Computed values

1. I-copper tungsten selenide, (001) facet: r2SCAN+rVV10 γ_surf 0.17 J/m^2